Calculated properties

According to HSE06 ΔSCF on r2SCAN+rVV10 geometries, an O atom (in a molecule with no bond to the surface; bonded to C and Si; accepting an H bond from O) of intact adsorbed SiMe3(OEt) on (101) surface of α-cristobalite SiO$_{2}$ with a single-silanol density of 4.9 nm⁻² (0.61 nm⁻² coverage) (remark: not checked against measurements) has a core-level O 1s binding-energy shift (relative to O bonded to C and Si in gaseous SiMe3(OEt)) of 0.41 eV.

At the transition-state theory with Eckart tunneling on ωB97M-V//ωB97X-D3(BJ) level, the gas-phase reaction NH3 + Si(OCH3)(OSiH3)3 → Si(OH)(OSiH3)3 + CH3NH2 (second reactant: a molecular model of a methoxy group; surface modeled: silica) (remark: not checked against measurements) shows a log10 P$_{rxn}$ (per collision, T = 100 °C, high-pressure limit) of -45.5, a log10 P$_{rxn}$ (per collision, T = 200 °C, high-pressure limit) of -36.9, a log10 P$_{rxn}$ (per collision, T = 300 °C, high-pressure limit) of -31.3 and a log10 P$_{rxn}$ (per collision, T = 400 °C, high-pressure limit) of -27.3.